V2Sn3Se10 (vanadium tin selenide) (#164) / r2SCAN / density of states N(E) averaged over approximately E_F ± 0.4 eV: 0.371 states/eV per atom / spin polarization P close to the Fermi level: 70.69 % / largest local spin magnetic moment μ_spin: 1.560 μ_B
Si6C5Sn (#156), at 1.5 GPa / vdW-DF-C09 / density of states N(E) averaged over approximately E_F ± 0.4 eV: 0.245 states/eV per atom
SnPt3Te8 (tin platinum telluride) (#10) / LDA / density of states N(E) averaged over approximately E_F ± 0.4 eV: 0.377 states/eV per atom
C5Ge4Si7 (Pm) / r2SCAN / density of states N(E) averaged over approximately E_F ± 0.4 eV: 0.226 states/eV per atom
intermetallic CrAg3 (#139) / PBEsol / density of states N(E) averaged over approximately E_F ± 0.4 eV: 0.316 states/eV per atom / Voigt–Reuss–Hill shear modulus: 44.53 GPa / Hill-averaged Young's modulus: 118.4 GPa / largest local spin magnetic moment μ_spin: 3.780 μ_B / Poisson's ratio (Voigt–Reuss–Hill average): 0.329 / longitudinal sound speed in the polycrystalline material: 4.274 km/s
V2PdAuS4 (vanadium palladium gold sulfide) (#164) / PBEsol / density of states N(E) averaged over approximately E_F ± 0.4 eV: 0.398 states/eV per atom
K4NiO4 (C2/m), spins alternating (001) planes / PBEsol / density of states N(E) averaged over approximately E_F ± 0.4 eV: 0.648 states/eV per atom / largest local spin magnetic moment μ_spin: 0.883 μ_B / relative energy E_rel (FM-initialized state taken as zero): 9.99 meV per Ni atom
TaWNb2S8 (tantalum tungsten niobium sulfide) (#156) / HSE06+D3(BJ) / density of states N(E) averaged over approximately E_F ± 0.4 eV: 0.428 states/eV per atom
bcc Fe (Im-3m), spins parallel / PBEsol+SOC / density of states N(E) averaged over approximately E_F ± 0.4 eV: 0.935 states/eV per atom / largest local spin magnetic moment μ_spin: 2.105 μ_B / max. abs. orbital moment on a single atom: 0.044 μ_B [experimental value: Fe (bcc, Im-3m): ordered moment 2.22 μB (for Fe, polarised neutron diffraction)]
In5Ga2SbN8 (#156), on the lattice of In5Ga2AlN8 / r2SCAN / density of states N(E) averaged over approximately E_F ± 0.4 eV: 0.118 states/eV per atom
Ag3BiO4 (silver bismuth oxide) (#38) / HISS+SOC / density of states N(E) averaged over approximately E_F ± 0.4 eV: 0.140 states/eV per atom
intermetallic V5Ni (#194), +5.4% shear strain between [1-100] and [0001] / AM05 / density of states N(E) averaged over approximately E_F ± 0.4 eV: 1.196 states/eV per atom
AuCuSnTe3 (gold copper tin telluride) (#11) / SOGGA / density of states N(E) averaged over approximately E_F ± 0.4 eV: 0.448 states/eV per atom
Ag2PbTe3 (silver lead telluride) (#36) / MVS / density of states N(E) averaged over approximately E_F ± 0.4 eV: 0.387 states/eV per atom
r-TiAl2 / vdW-DF2 / density of states N(E) averaged over approximately E_F ± 0.4 eV: 0.461 states/eV per atom
ordered Sn0.375Si0.625C (#156), at 1 GPa / LDA / density of states N(E) averaged over approximately E_F ± 0.4 eV: 0.185 states/eV per atom
TaW2ReS8 (tantalum tungsten rhenium sulfide) (#8), +2% uniaxial strain along [001] / rev-vdW-DF2 / density of states N(E) averaged over approximately E_F ± 0.4 eV: 0.376 states/eV per atom / total energy per atom referenced to zero strain: 4.144 meV atom⁻¹ / uniaxial stress (+ tensile, − compressive): 3.690 GPa
HfZrPd6 (P4/mmm) / PBEsol (remark: doubtful: the average over energy may be far from the value at the Fermi level itself, and can even change the other way) / density of states N(E) averaged over approximately E_F ± 0.4 eV: 0.598 states/eV per atom
In5BP6 (C2/m), at 20 GPa / r2SCAN / density of states N(E) averaged over approximately E_F ± 0.4 eV: 0.302 states/eV per atom
intermetallic Fe6Cu3PdNi2 (#123) / BLYP / density of states N(E) averaged over approximately E_F ± 0.4 eV: 0.774 states/eV per atom / spin polarization P close to the Fermi level: -53.52 % / largest local spin magnetic moment μ_spin: 2.719 μ_B
CrCoPt6 (P4mm), +2% biaxial strain in the (001) plane, other dimensions held / r2SCAN / density of states N(E) averaged over approximately E_F ± 0.4 eV: 1.022 states/eV per atom / largest local spin magnetic moment μ_spin: 3.354 μ_B / total energy per atom referenced to zero strain: 18.04 meV atom⁻¹ / average in-plane stress (tensile positive): 9.267 GPa
Fe2InSi (P4/mmm), spins alternating (110) planes / PBEsol+SOC (remark: doubtful: the average over energy may be far from the value at the Fermi level itself, and can even change the other way) / density of states N(E) averaged over approximately E_F ± 0.4 eV: 1.185 states/eV per atom
Hf6NO (#147), -1% biaxial strain in the (0001) plane / HSE06 / density of states N(E) averaged over approximately E_F ± 0.4 eV: 0.341 states/eV per atom
MoGeO4 (#113) / PBEsol / density of states N(E) averaged over approximately E_F ± 0.4 eV: 0.379 states/eV per atom / spin polarization P close to the Fermi level: 11.44 % / largest local spin magnetic moment μ_spin: 1.139 μ_B
TiCrC (R3m) / r2SCAN / density of states N(E) averaged over approximately E_F ± 0.4 eV: 0.842 states/eV per atom
intermetallic Ba6NiAu (#163), on the lattice of Ba6NiCu / PBEsol / density of states N(E) averaged over approximately E_F ± 0.4 eV: 0.917 states/eV per atom / Voigt–Reuss–Hill shear modulus: 8.42 GPa / Hill-averaged Young's modulus: 21.27 GPa / C11: 25.95 GPa / C12: 9.32 GPa / C13: 8.67 GPa
MoTlOF2 (#74), C2/m order / BLYP / density of states N(E) averaged over approximately E_F ± 0.4 eV: 0.498 states/eV per atom
Ba2MnN3 (barium manganese nitride) (#2), on the lattice of Ca2MnN3 / r2SCAN / density of states N(E) averaged over approximately E_F ± 0.4 eV: 0.296 states/eV per atom
WV2CN2 (#139) / rev-vdW-DF2 / density of states N(E) averaged over approximately E_F ± 0.4 eV: 0.798 states/eV per atom
ZrNb2ReS8 (zirconium niobium rhenium sulfide) (#156), +6.75% shear strain between [1-100] and [11-20] / LDA / density of states N(E) averaged over approximately E_F ± 0.4 eV: 0.555 states/eV per atom
ordered Ta0.25Nb0.75Fe2 (#160), no spin / r2SCAN / density of states N(E) averaged over approximately E_F ± 0.4 eV: 1.487 states/eV per atom / energy difference E − E(FM start): 433.8 meV per Fe atom
Ta3ReS6Se2 (#44), -3% biaxial strain in the (010) plane / optB88-vdW / density of states N(E) averaged over approximately E_F ± 0.4 eV: 0.360 states/eV per atom